First-principles data

* Co substituting for Si at the (011) twin boundary in C54 TiSi2, 3.53 solute atoms per nm², with a the shortest axis and c the longest: PBEsol + Landauer transport (remark: the same calculation in r2SCAN missed its lab check on pure metals' clean boundaries; what a magnetic solute adds depends strongly on the functional; the functionals differ on the solute's moment; may not be converged; its magnetic state is unsure) solute-induced increase in specific grain boundary resistance 1.14 fΩ m², specific resistance (resistance × area) 1.92 fΩ m², R̄ 54.0 %, area-normalised Landauer conductance, G/A 0.2810 ×10¹⁵ S/m²
* Si segregated to the Σ3 (112)[1-10] coherent twin STGB in body-centred cubic Mo, occupying Mo lattice sites, 8.22 solutes per nm²: PBEsol + Landauer transport (remark: the same calculation in r2SCAN missed its lab check on pure metals' clean boundaries; may not be converged) solute-induced increase in specific grain boundary resistance 0.556 fΩ m², specific resistance (resistance × area) 1.20 fΩ m², R̄ 59.9 %, area-normalised Landauer conductance, G/A 0.4974 ×10¹⁵ S/m²
* H at the Σ11 (113)[1-10] symmetric tilt grain boundary in fcc Al, at interstitial sites, 2.52 atoms nm⁻² of solute: r2SCAN + Landauer transport (remark: this method missed its lab check on pure metals' clean boundaries; may not be converged) solute-induced increase in specific grain boundary resistance 0.032 fΩ m², specific resistance (resistance × area) 0.379 fΩ m², R̄ 35.3 %, area-normalised Landauer conductance, G/A 0.9317 ×10¹⁵ S/m²
* interstitial F at the Σ5 (210)[001] symmetric tilt grain boundary in CsCl-type RuAl, 2.51 solute atoms per nm²: PBEsol + Landauer transport (remark: the same calculation in r2SCAN missed its lab check on pure metals' clean boundaries; the solute changed the boundary's structure; may not be converged) solute-induced increase in specific grain boundary resistance 0.17 fΩ m², specific resistance (resistance × area) 1.87 fΩ m², R̄ 71.5 %, area-normalised Landauer conductance, G/A 0.3826 ×10¹⁵ S/m²
* interstitial O at the asymmetric 86° grain boundary (8 -9 1 5)/(4 -3 -1 -15) in hcp Ru, site ranked 105 of 143 from the most stable by a learned potential, 0.97 solute atoms per nm²: LAK + Landauer transport (remark: the same calculation in r2SCAN missed its lab check on pure metals' clean boundaries) solute-induced increase in specific grain boundary resistance 0.050 fΩ m², specific resistance (resistance × area) 0.872 fΩ m², average electron reflection coefficient, incident from the (8 -9 1 5) grain 56.0 %, average electron reflection coefficient, incident from the (4 -3 -1 -15) grain 61.8 %, area-normalised Landauer conductance, G/A 0.6757 ×10¹⁵ S/m²
* phosphorus impurity at the Σ5 (210)[001] symmetric tilt boundary in fcc rhodium, at interstitial sites, 6.19 atoms nm⁻² of solute: PBEsol + Landauer transport (remark: the same calculation in r2SCAN missed its lab check on pure metals' clean boundaries; may not be converged) solute-induced increase in specific grain boundary resistance 0.201 fΩ m², specific resistance (resistance × area) 0.518 fΩ m², R̄ 54.8 %, area-normalised Landauer conductance, G/A 1.058 ×10¹⁵ S/m²
* P on the Ni site at the Σ3 (112)[1-10] symmetric tilt grain boundary of CsCl-type NiAl, areal solute density 1.24 atoms/nm²: PBEsol + Landauer transport (remark: the same calculation in r2SCAN missed its lab check on pure metals' clean boundaries; may not be converged) solute-induced increase in specific grain boundary resistance 0.18 fΩ m², specific resistance (resistance × area) 0.461 fΩ m², R̄ 32.6 %, area-normalised Landauer conductance, G/A 0.7081 ×10¹⁵ S/m²
* Ti substituting for Co at the Σ11 (113)[1-10] symmetric tilt grain boundary in fluorite CoSi2, 1.07 solute atoms per nm²: r2SCAN + Landauer transport (remark: this method missed its lab check on pure metals' clean boundaries; may not be converged) solute-induced increase in specific grain boundary resistance -0.18 fΩ m², specific resistance (resistance × area) 1.80 fΩ m², R̄ 59.1 %, area-normalised Landauer conductance, G/A 0.3277 ×10¹⁵ S/m²
* interstitial nitrogen impurity at the [010]-axis (101) symmetric tilt boundary in θ-CuAl<sub>2</sub>, areal solute density 4.34 atoms/nm²: LAK + Landauer transport (remark: the same calculation in r2SCAN missed its lab check on pure metals' clean boundaries; a lower structure of the clean boundary exists; may not be converged) solute-induced increase in specific grain boundary resistance 0.296 fΩ m², specific resistance (resistance × area) 0.973 fΩ m², R̄ 48.2 %, area-normalised Landauer conductance, G/A 0.4955 ×10¹⁵ S/m²
* high-Σ asymmetric grain boundary in fcc Cu (Σ75, 52.2°, planes (3 -4 0)/(2 -11 10)) with interstitial F, stability rank 3 (of 62 sites, from the most stable down) by ML interatomic potential, 1.04 solute atoms per nm² of area: LAK + Landauer transport (remark: the same calculation in r2SCAN missed its lab check on pure metals' clean boundaries; may depend on the cell's size) solute-induced increase in specific grain boundary resistance 0.078 fΩ m², specific resistance (resistance × area) 0.280 fΩ m², R̄ 24.6 %, area-normalised Landauer conductance, G/A 0.8795 ×10¹⁵ S/m²
* MnP-type NiSi (101) twin boundary with S in place of Si, areal solute density 0.99 atoms/nm²: r2SCAN + Landauer transport (remark: this method missed its lab check on pure metals' clean boundaries; a lower structure may exist; may not be converged) solute-induced increase in specific grain boundary resistance -0.080 fΩ m², specific resistance (resistance × area) 1.60 fΩ m², R̄ 49.9 %, area-normalised Landauer conductance, G/A 0.3126 ×10¹⁵ S/m²
* H at the asymmetric 35.4° grain boundary (1 -4 1)/(-11 -4 5) (Σ27) in L12 Al3Sc, lowest-energy structure located, 1.88 solutes per nm²: r2SCAN + Landauer transport (remark: this method missed its lab check on pure metals' clean boundaries) solute-induced increase in specific grain boundary resistance -0.014 fΩ m², specific resistance (resistance × area) 1.75 fΩ m², average electron reflection coefficient, incident from the (1 -4 1) grain 50.6 %, average electron reflection coefficient, incident from the (-11 -4 5) grain 49.4 %, area-normalised Landauer conductance, G/A 0.2854 ×10¹⁵ S/m²
* magnesium impurity at the Σ5 (210)[001] symmetric tilt boundary in fcc iridium, occupying Ir lattice sites, 6.05 solutes per nm²: PBEsol + Landauer transport (remark: the same calculation in r2SCAN missed its lab check on pure metals' clean boundaries; may not be converged) solute-induced increase in specific grain boundary resistance 0.474 fΩ m², specific resistance (resistance × area) 0.922 fΩ m², R̄ 65.6 %, area-normalised Landauer conductance, G/A 0.7111 ×10¹⁵ S/m²